Calculated properties

At the r2SCAN level, tetragonal Zr2Ti5Ni2Zn (space group P4/mbm) shows a Zr 4d PDOS per atom integrated over occupied states of 3.2, an EF-referenced center of mass of the occupied Zr 4d partial DOS of -1.47 eV, a Ti 3d PDOS per atom integrated over occupied states of 2.9, an EF-referenced center of mass of the occupied Ti 3d partial DOS of -1.55 eV, a Ni 3d PDOS per atom integrated over occupied states of 8.7 and an EF-referenced center of mass of the occupied Ni 3d partial DOS of -2.95 eV.
According to r2SCAN, triclinic SrCa3Rh (space group P-1) has a bulk elastic modulus of 21 GPa.
At the r2SCAN level, Ca2In5Sn (space group Pbam) shows a Fermi-level density of states g(EF) in the presence of SOC of 0.46 per eV per atom.
At the r2SCAN+rVV10 level, trigonal BiMgInBr6 (space group P-31c) shows a principal EFG component Vzz at the Bi site of 1.24 ×10²¹ V/m², an EFG asymmetry parameter η at the Bi site of 0.00, a magnitude of the Bi quadrupole coupling constant of 12.6 MHz, a position of the highest-frequency peak in the bismuth NQR spectrum of 2.11 MHz, a principal EFG component Vzz at the Mg site of -0.093 ×10²¹ V/m² and an EFG asymmetry parameter η at the Mg site of 0.00.
According to r2SCAN, V4AuC2As (space group P-6m2) has a V 3d PDOS per atom integrated over occupied states of 3.9, an EF-referenced center of mass of the occupied V 3d partial DOS of -2.77 eV, an Au 5d PDOS per atom integrated over occupied states of 9.6, an EF-referenced center of mass of the occupied Au 5d partial DOS of -4.75 eV, a C 2p PDOS per atom integrated over occupied states of 3.3 and an EF-referenced center of mass of the occupied C 2p partial DOS of -4.61 eV.
According to r2SCAN+rVV10, tetragonal Ba2RuRhSi2 (space group P-4m2) has a small-sphere absorption in water over the 400–700 nm range of 20 μm²/μm³ and a small-sphere absorption in water over the 700–1350 nm range of 8.6 μm²/μm³.
At the r2SCAN+SOC level, orthorhombic Cu2O(SeO3)2 (space group Pba2) shows a spin splitting of the valence band of 1 meV and a conduction band spin-splitting energy of 0.00 meV.
According to r2SCAN, LaScIrO6 (space group P-31c) has an Ir 5d PDOS per atom integrated over occupied states of 6.0, an occupied Ir 5d band center relative to the valence band maximum of -5.09 eV, an O 2p PDOS per atom integrated over occupied states of 4.8 and an occupied O 2p band center relative to the valence band maximum of -2.79 eV.
According to r2SCAN, rhombohedral Nb2V3Mn (space group R-3m) has a Nb 4d PDOS at EF (states/eV/Nb atom) of 0.28, a V 3d PDOS at EF (states/eV/V atom) of 0.45 and a Mn 3d PDOS at EF (states/eV/Mn atom) of 0.39.
According to r2SCAN, MoZn (space group P21/m) has a magnitude of the Zn quadrupole coupling constant of 11.4 MHz and a position of the highest-frequency peak in the zinc NQR spectrum of 3.02 MHz.
According to r2SCAN, rhombohedral Ti2Co3Zn2 (space group R-3m) has an avg. Bader vol. (Ti) of 9.9 Å³, an avg. Bader vol. (Co) of 14.5 Å³ and an avg. Bader vol. (Zn) of 14.8 Å³.
At the r2SCAN level, Mn2Pd9Sb (space group P4/mmm) shows a plasma frequency of 3.69 eV, a root-mean-square Fermi velocity of 3.48 ×10⁵ m/s, a product of electrical resistivity ρ and carrier mean free path λ of 15.3 ×10⁻¹⁶ Ω m², an ωp,min of 3.56 eV, a highest plasma frequency ωp in any direction of 3.76 eV and a resistivity scaling figure of merit ρλ for the best axis of 15.0 ×10⁻¹⁶ Ω m².
At the r2SCAN level, monoclinic RhAuAl2 (space group Cm) shows an imaginary part of the dielectric constant due to interband transitions at 3 eV of 16 and an imaginary part of the dielectric constant due to interband transitions at 5 eV of 11.
According to r2SCAN+rVV10, triclinic C10H9NO2Se (space group P-1) has an E_form of -0.17 eV atom⁻¹.
At the r2SCAN level, tetragonal MgRh2In (space group P4/mmm) shows a L* value of 79, an a* of -1, a CIE 1976 b* coordinate of 2 and a CIELAB chroma C* of 2.
According to r2SCAN, tetragonal LaPdIn5 (space group P4/mmm) has a shear modulus of 31.8 GPa, a Young's modulus (Y) of 82.1 GPa, a ν of 0.29, a mass density of 7.87 g/cm³, a modulus of hydrostatic compression of 65.8 GPa and a universal anisotropy factor AU of 0.13.